The H interstitial in ZrSiO$_{4}$ [#141] (charge +1, C1 symmetry, local vibrational mode: the 2nd highest of 4, a bend or wag of H across its bond to O) was studied in PBEsol at r2SCAN's lattice, where its harmonic wavenumber equals 1220 cm^-1.

Within LAK on r2SCAN geometries, a Ga atom (bonded to 5 O; 2.76 Å from the defect) at an O vacancy holding two H (charge +2; as one H on metal and a hydroxyl; the missing O was bonded to 1 In and 2 Ga; nearest metals Ga at 1.9 Å, In at 1.9 Å, Ga at 3.1 Å, Ga at 3.2 Å and Ga at 3.6 Å) in amorphous mixed oxide of indium, gallium and zinc in the atomic proportions 2:3:1 (remark: such values missed their lab check; a learned potential made the glass; includes a lasting rearrangement of the glass) is found to have a ⁷¹Ga quadrupole coupling constant (C_Q) of -18.0 MHz.

Within r2SCAN+rVV10, the band of the bend of CH bonded to three Si (2 modes per cell) at the reacting site before the step Cl* + H* → HCl(g) (at the two atoms of one dimer (Si-Cl and C-H)) on otherwise clean Si(001)-(2×1) surface (2.4 nm² cell) is found to have a mean harmonic wavenumber weighted by IR intensity of 960 cm^-1 and a harmonic wavenumber after deuteration (H → D) of 737 cm^-1.

An F atom (bonded to W; F-W 1.95 Å; one of 2 alike) of intact adsorbed WF6 on clean GaN(10$\bar{1}$0) (coverage 1.01 per nm²) was studied in PBEsol ΔSCF on r2SCAN+rVV10 geometries (remark: its lab check passed, but had no case like this; partly dissociated, with a bond stretched by over 18%; less sure, as electrons probably drifted into a level that the hole pulls down), where its F 1s core ionization energy (relative to the vacuum level of the surface with no adsorbate, calibrated using one experimental peak) equals 689.77 eV.

Cleavage on the (111) plane of BP [#216] (cut between atomic planes 1.96 Å apart, with B outermost on one side and P on the other) was studied in r²SCAN (remark: not checked against measurements; may depend on the slab's thickness), where its Griffith work of fracture after relaxation in a 1×1 in-plane cell (both fracture surfaces together) equals 5.00 J/m², its unrelaxed cleavage energy (total for both faces) equals 5.68 J/m² and its rigid decohesion energy per bond crossing the cleavage plane equals 3.15 eV.

Within RPBE//rev-vdW-DF2, the transfer of the cyclo[CH$_{2}$CHCHCHCHCH] ligand from adsorbed Ru(cyclo[CH$_{2}$CHCHCHCHCH])(CO)$_{3}$ to the Al/Ru-terminated RuAl(110) surface to leave adsorbed Ru(CO)$_{3}$ (remark: a ligand is bound by another atom than usual; an earlier saddle may be higher; the top lies below the separated reactants or products) is found to have an intrinsic activation energy of the surface step, from the adsorbed reactant of -0.16 eV.

oxygen vacancy (V_O) in amorphous indium aluminum oxide with In:Al = 2:1 (Fermi level at the conduction band minimum, against ½O2) was studied in DD-PBE0 (remark: a learned potential made the glass; not checked against measurements), where its formation energy spread (1σ) over sites at charge +2 equals 0.67 eV.

Within RPBE//r2SCAN+rVV10, the reaction GaCl3(g) + H* → GaCl2* + HCl(g) (exchange with a surface group; the molecule's Cl atom bonds to the surface group's H atom, and the rest of the molecule stays on the surface) at a surface P atom on H-capped InP(001)-2×2 (one H on each dimer, 1.39 nm² cell) (remark: not checked against measurements) is found to have an adsorption energy before reaction, E(adsorbed) − E(separated) of -0.77 eV, an energy of reaction between isolated reactants and isolated products of 0.63 eV, a reaction energy to the adsorbed product state, referenced to the separated reactants, before desorption of 0.64 eV and an energy cost of desorbing the gaseous product from the surface of 0.00 eV.

S interstitial migration in Pt [#225] (under 1 bar of S2, as if the solution stayed dilute and no compound formed) was studied in RPBE + harmonic transition-state theory on rescaled r2SCAN geometries and vibrations (remark: not checked against measurements; run without spin, though r2SCAN would give the crystal moments; the small cell strains the interstitial, raising its energy; the small cell strains the saddle, raising its energy), where its base-10 logarithm of the permeability in atoms per meter per second at 100 °C equals -21.0, its base-10 logarithm of the permeability in atoms per meter per second at 400 °C equals -3.9 and its base-10 logarithm of the permeability in atoms per meter per second at 800 °C equals 4.1.

Within r2SCAN-D4//ωB97X-D3(BJ), the product complex of the gas-phase abstraction SiH(N(CH3)2)3 + O → SiH(N(CH2)(CH3))(N(CH3)2)2 + OH (triplet) (remark: not checked against measurements) is found to have a ΔH(298 K) relative to separated reactants of -101.5 kJ mol⁻¹.

An H atom (of a hydroxyl; nearest O at 0.990 and 1.66 Å; its O has Ga at 1.98 Å (which has 5 O), In at 2.03 Å (4 O)) at interstitial H (charge +1; as a hydroxyl; nearest metals In at 2.4 Å, Ga at 2.4 Å, Ga at 2.5 Å, In at 2.6 Å and In at 3.8 Å) in indium gallium oxide (amorphous, 1 In per 1 Ga) was studied in LAK on r2SCAN geometries (remark: such values missed their lab check, which had only other elements; a learned potential made the glass), where its C_Q (e²qQ/h) of ²H equals 0.208 MHz and its electric field gradient asymmetry parameter equals 0.09.

A B–Sc defect pair ($\mathrm{B_{Si}}$–$\mathrm{Sc_{Si}}$) in 4H-SiC (4H polytype, charge -1, Cs symmetry, local vibrational mode: the 4th highest of 4, mostly of atoms other than the defect's B, in a phonon gap) was studied in r²SCAN, where its mode KE fraction on one C (1.69 Å from defect B) equals 0.30, its mode KE fraction on one C (1.84 Å from defect B) equals 0.18, its kinetic energy fraction of the mode localized on a C atom near the defect equals 0.16 and its mode kinetic energy fraction on the defect B equals 0.07.

Within HSE06 on r2SCAN geometries, an O atom (bonded to 1 In and 2 Ga; 2.72 Å from the defect) at an O vacancy holding two H (charge +2; as one H on metal and a hydroxyl; the missing O was bonded to 1 In and 2 Ga; nearest metals Ga at 1.8 Å, Ga at 1.9 Å, In at 2.5 Å, Ga at 3.2 Å and Ga at 3.6 Å) in indium gallium oxide (amorphous, 1 In per 5 Ga) (remark: such values missed their lab check; a learned potential made the glass) is found to have a ¹⁷O C_Q of 4.60 MHz.

Within r2SCAN molecular dynamics, the recoil ejection of SiCl(OH) from the surface of OH-terminated a-SiO$_{2}$, reconstructed, then dosed with HCl at 1.4 nm⁻² (kick along the outward normal to the group SiCl(OH) as a whole, which has 2 Si-O bonds to the surface and whose Si lies 2.65 Å below the highest atom, 1.45 nm² cell at 0 K) (remark: not checked against measurements; may be off, as the trajectory didn't conserve energy well; a learned potential made the glass; the threshold for a recoil of one of its atoms alone could be quite different) is found to have a critical recoil energy for the Si to be ejected as SiClO(OH) of 17.4 eV.

interstitial O near SiO$_{2}$ on Si-strained Si$_{0.75}$Ge$_{0.25}$(110) (0.3 Å into the amorphous SiO2 from interface 1, bonded to 2 Si at charge 0, Fermi level at the VBM of Si0.75Ge0.25, against O2 molecules) was studied in HISS (remark: one site in one model; the defect moves or rebonds away from this site; not checked against measurements), where its formation energy (q = 0) equals -3.64 eV.

a shorted capacitor of polar (Pca21) Hf0.5Zr0.5O2 (001) between W(110) electrodes (8 cation planes thick, ordered alloy, bcc W strained to fit the film, abrupt single-domain model, polarization counted from cubic fluorite, polarized from bottom to top, with one added H atom between cation planes 7 and 8 from the bottom, one per 79 Å², neutral cell) was studied in r2SCAN+rVV10 (remark: not checked against measurements), where its formation energy of the inserted hydrogen atom relative to H$_{2}$ at 0 K, uncorrected equals 0.79 eV, its ΔN$_{e}$ (Bader, defect to bottom electrode's own atoms) equals 0.05, its number of electrons donated by the defect to the top electrode's own atoms (Bader analysis) equals 0.13 and its Bader charge of the added H equals 0.61 e.